LaZn [No. 221]
functional: GGA-PBEsol
density of states within about 0.2 eV of the Fermi energy: 0.997 states/eV per atom
average Fermi velocity: 4.430 10⁵ m/s
Hill shear modulus: 27.27 GPa
VRH Young's modulus: 69.89 GPa
second-order elastic constant C<sub>11</sub>: 73.98 GPa
second-order elastic constant C<sub>12</sub>: 42.97 GPa